According to r2SCAN, Bi1 Li1 O3 (R-3) has a static dielectric constant of 13.3.